First-principles data

Q: What does DFT (PBEsol) give for Cs6K4CuAgSb4 in P2/m?
A: The mixing energy relative to Cs3K2AgSb2 and Cs3K2CuSb2 in the R-3m structure is 0.808 meV atom⁻¹.

Task: estimate the DFT (PBEsol) result for Sc4B7C in Cmmm (dopants close together) (remark: doubtful).
Answer: defect–defect interaction energy (negative if attractive) 0.625 eV

Task: estimate the revM06 result for Sn3Ge4Si5 in Pm.
Answer: calculated largest energy gap near the Fermi level 1.630 eV and calculated gap between the highest occupied and lowest unoccupied levels 1.630 eV

Task: estimate the DFT (PBEsol) result for the neutral Al_Ti defect (next to 3 Al, 3 Cu and 6 Ti) in Ti2CuAl3 in P3m1 (periodic cell with 24 atoms).
Answer: electronic density of states near the Fermi level (within about 0.4 eV) 0.697 states/eV per atom

Q: What does vdW-DF-cx give for the (10-10) surface of Ti3IrCo2 in P-3m1 (3.7 Å film)?
A: The electronic density of states near the Fermi level (within about 0.2 eV) is 0.838 states/eV per atom and the largest local magnetic moment (spin contribution) is 0.003 μ_B.

Q: What does HSE06 hybrid DFT give for Ti2GaC in R3m?
A: The electronic density of states near the Fermi level (within about 0.2 eV) is 0.224 states/eV per atom and the mean carrier speed at the Fermi energy is 6.098 10⁵ m/s.

Q: What does r2SCAN+SOC give for a Zr2CuZn6(0001) slab in P-3m1 (11.0-Å-thick slab)?
A: The vacuum work function is 4.50 eV.

Task: estimate the r2SCAN+rVV10 result for a WInO4(010) slab in Cmmm (14.1-Å-thick slab).
Answer: vacuum work function 4.44 eV

Q: What does BLYP give for the Ru_Cd defect in rock-salt CdS (1-in-27 replacement) (remark: doubtful: the moment doesn't fit the electron count, so bands are partly filled on this k-mesh)?
A: The M_tot per cell is 0.750 μ_B and the largest local magnetic moment (spin contribution) is 0.511 μ_B.

Q: What does HISS give for a RuH(110) slab in Fm-3m (5.6-Å-thick slab) (remark: doubtful)?
A: The vacuum work function is 4.51 eV.

Task: estimate the DFT (PBEsol) result for a FeCo3(10-10) slab in P-3m1 (4.2-Å-thick slab).
Answer: E_surf 2.79 J m⁻²

Q: What does r2SCAN+rVV10 give for the Pt_Ti defect in TiPdGe in P31m (1-in-9 replacement)?
A: The electronic density of states near the Fermi level (within about 0.4 eV) is 0.642 states/eV per atom.

Q: What does AM05 give for V2Co3 in P21/m?
A: The electronic density of states near the Fermi level (within about 0.4 eV) is 1.281 states/eV per atom.

Task: estimate the r2SCAN meta-GGA result for the neutral N_i defect in PdAu3Al in C2/m (periodic cell with 30 atoms).
Answer: electronic density of states near the Fermi level (within about 0.4 eV) 0.277 states/eV per atom

Task: estimate the DFT (PBEsol) result for the (100) surface of CrB-type YGe in Cmcm (4.2 Å film).
Answer: E_surf 1.60 J m⁻²

Q: What does HSE06 hybrid DFT give for the neutral V_Cd defect in MgCd2Se3 in Imm2 (periodic cell with 30 atoms)?
A: The calculated largest energy gap near the Fermi level is 1.691 eV and the largest local magnetic moment (spin contribution) is 0.368 μ_B.

Q: What does r2SCAN meta-GGA give for a RhPt2Pd8(110) slab in C2/m (11.2-Å-thick slab)?
A: The calculated band gap is 0.00 eV.

Q: What does DFT-LDA give for ZrPd6Bi in P4/mmm?
A: The electronic density of states near the Fermi level (within about 0.4 eV) is 0.440 states/eV per atom.

Task: estimate the r2SCAN+D3(BJ) result for a sheet of PdTeI2 in P21/m (1 layer).
Answer: electron affinity 5.43 eV

Q: What does PBEsol+D3(BJ) give for a (100) slab of CsHSe (about 10 Å thick, orientation given in the ordered crystal's axes, with sodium in place of the outermost cesium)?
A: The VBM depth below vacuum is 4.72 eV.

Q: What does BEEF-vdW give for the Au_Cd defect (next to 3 O) in Cd3O2S in Cc (1-in-18 replacement)?
A: The M_tot per cell is 1 μ_B and the largest local magnetic moment (spin contribution) is 0.295 μ_B.

Q: What does HSE12 give for a two-dimensional structure of Zr4SnSe10?
A: The VBM depth below vacuum is 6.55 eV.

Q: What does r2SCAN meta-GGA give for the neutral V_W defect (next to 4 Mo and 4 W) in W2Mo in Cmmm (periodic cell with 24 atoms)?
A: The electronic density of states near the Fermi level (within about 0.4 eV) is 0.557 states/eV per atom.

Q: What does HSE06 hybrid DFT give for CsK2InBr4 in I4/mmm?
A: The Hill shear modulus is 6.40 GPa, the Hill Young's modulus EH is 16.61 GPa, the elastic stiffness constant C11 is 29.88 GPa, the elastic stiffness constant C12 is 4.90 GPa, the elastic stiffness constant C13 is 5.52 GPa and the elastic stiffness constant C33 is 31.54 GPa.

Q: What does BEEF-vdW give for a Hf3CoGa3(100) slab in C2/m (9.3-Å-thick slab)?
A: The electronic density of states near the Fermi level (within about 0.2 eV) is 0.678 states/eV per atom.

Q: What does PET-OMat-S (machine-learned potential) give for Ir6NiGa5 in Immm?
A: The lowest ω_opt(Γ) (< 0 if imaginary) is 71.91 cm⁻¹.

Task: estimate the optB86b-vdW result for tetragonal PdO in P42/mmc.
Answer: calculated gap between the highest occupied and lowest unoccupied levels 0.000 eV

Q: What does DFT (PBEsol) give for S substituting for O (site 3 of 3) in BaMnO3 in R3m (1 in 18)?
A: The M_tot per cell is 6 μ_B and the largest local magnetic moment (spin contribution) is 2.386 μ_B.

Task: estimate the MEAM (force field) result for Fe5MnCoNi5 in Cm.
Answer: Hill shear modulus 67.98 GPa, Hill Young's modulus EH 180.9 GPa, maximum phonon frequency at Γ (simulation cell) 279.4 cm⁻¹, mixing energy relative to Fe5Co2Ni5 and Fe5Mn2Ni5 in the C2/m structure -3.366 meV atom⁻¹, Poisson's ratio (Hill) 0.330 and polycrystalline longitudinal elastic wave velocity vl 5.705 km/s

Q: What does r2SCAN meta-GGA give for the neutral Ag_K defect in KAgC2 in P4/mmm (periodic cell with 32 atoms)?
A: The mean outward relaxation of the nearest neighbours around the defect is -0.276 angstrom and the maximum atomic displacement in the host lattice is 0.667 angstrom.

Q: What does HSE06 hybrid DFT give for a La2ZnPtO6(11-20) slab in R-3 (8.5-Å-thick slab)?
A: The calculated band gap is 2.18 eV.

Task: estimate the WC result for Sc4CoNi3 in P4/mmm.
Answer: net magnetic moment μ 0.05 Bohr magnetons per atom